Calculated properties

MnCoAgSn (F4̄3m, No. 216)
functional: SevenNet-l3i5 (machine-learned potential)
lowest optical phonon at the zone centre (negative if imaginary): 82.91 cm⁻¹

HfVO₄ (P2₁/c, No. 14)
functional: MACE-MPA-0 (machine-learned potential)
lowest optical phonon at the zone centre (negative if imaginary): -44.29 cm⁻¹

MgSe₂ (I4/mmm, No. 139)
functional: PBE+D3(BJ)
lowest optical phonon at the zone centre (negative if imaginary): -107.0 cm⁻¹

K2WO4 (C2/m), +0.8% biaxial strain in the (001) plane
functional: DFT-PBEsol
lowest optical phonon at the zone centre (negative if imaginary): 29.03 cm⁻¹

MgCu2-type ZrW₂
functional: MACE-MPA-0 (machine-learned potential)
lowest optical phonon at the zone centre (negative if imaginary): 95.35 cm⁻¹

HfNF (F4̄3m, No. 216), -3.6% uniaxial strain along [111]
functional: DFT-PBEsol
lowest optical phonon at the zone centre (negative if imaginary): 244.9 cm⁻¹
mean electronic relative permittivity: 6.124

NbWAl₆ (P4/mmm, No. 123), at 8 GPa
functional: DFT-r2SCAN
lowest optical phonon at the zone centre (negative if imaginary): 136.0 cm⁻¹

Sc₃BSn (Pm3̄m, No. 221), +2% uniaxial strain along [111], other dimensions held
functional: PET-OMat-S (machine-learned potential)
lowest optical phonon at the zone centre (negative if imaginary): 117.0 cm⁻¹

PdNiGeSi (P4mm, No. 99)
functional: SevenNet-0 (machine-learned potential)
lowest optical phonon at the zone centre (negative if imaginary): 59.23 cm⁻¹

BeCd₂HgSe₄ (Pmm2, No. 25)
functional: DFT (LDA)
remark: doubtful
lowest optical phonon at the zone centre (negative if imaginary): 14.96 cm⁻¹

wurtzite GaP
functional: DFT-PBE
lowest optical phonon at the zone centre (negative if imaginary): 74.66 cm⁻¹

CdI2-type HfS₂, +2% uniaxial strain along [1-100], other dimensions held
functional: PBE+D3(BJ)
lowest optical phonon at the zone centre (negative if imaginary): 146.3 cm⁻¹
mean electronic relative permittivity: 8.719
long-wavelength refractive index (mean over directions): 2.953
observed: unstrained HfS2 (CdI2 type, P-3m1): electronic permittivity = 6.2 (in the basal plane, 298 K, infrared reflectance); unstrained HfS2 (P-3m1): refractive index = 2.49

HfTiCN (P4/mmm, No. 123)
functional: DFT-PBEsol
lowest optical phonon at the zone centre (negative if imaginary): 226.5 cm⁻¹

CsBa2AsCl2 (P-6m2), +2.25% uniaxial strain along [11-20], other dimensions held
functional: MACE-MPA-0 (machine-learned potential)
lowest optical phonon at the zone centre (negative if imaginary): 26.58 cm⁻¹

GeSi₂ (P3̄m1, No. 164), +1.2% uniaxial strain along [1-100]
functional: DFT-PBEsol
lowest optical phonon at the zone centre (negative if imaginary): 70.46 cm⁻¹

wurtzite GaN (P6₃mc, No. 186)
functional: PBE+D3(BJ)
lowest optical phonon at the zone centre (negative if imaginary): 136.7 cm⁻¹
mean electronic relative permittivity: 5.865
long-wavelength refractive index (mean over directions): 2.422
observed: electronic permittivity = 5.35, refractive index = 2.5 (298 K)